AgAu3S4Sn2Te2 (#1) | DFT-PBEsol (remark: doubtful: the cell and its end members may not have kept one structure) | mixing energy relative to Ag2SnS2Te and Au2SnS2Te in the Cmc21 structure 10.93 meV/atom
AgAuSnS2Te (Cc) | PBEsol+D3(BJ) (remark: doubtful: it includes the strain energy of another functional's geometry) | mixing energy relative to Ag2SnS2Te and Au2SnS2Te in the Cmc21 structure -37.38 meV/atom